* the gas-phase ion-pair formation e⁻ + NiCl2(OMe2) → NiCl(OMe2)⁺ + Cl⁻ + e⁻: B2GP-PLYP-D3(BJ)//ωB97X-D3(BJ) (remark: not checked against measurements) Eth (thermochemical, 0 K) 7.42 eV
* MoBr4* + SiH3* -> MoBr3* + SiH3Br* on Si-terminated tetragonal MoSi2 (112): rev-vdW-DF2 (remark: this method puts whole depositions too far uphill) reaction energy with each species adsorbed separately -0.82 eV
* gas-phase ion-pair formation e⁻ + InMe(AsH3) → In(AsH3)⁺ + CH3⁻ + e⁻: PBE0-D3(BJ)//ωB97X-D3(BJ) (remark: not checked against measurements) Eth (thermochemical, 0 K) 7.52 eV
* I_Al in Al3Ti(110) (Al termination, depth 1.1 Å), relaxed I position: off-site: rev-vdW-DF2 h_I above the clean-surface top atomic plane 0.59 Å, off-site displacement of I 1.70 Å, nearest-neighbor I–Al distance 2.91 Å, nearest-neighbor I–Ti distance 3.11 Å, I Bader charge -0.83 e, largest atomic displacement in the host lattice 0.33 Å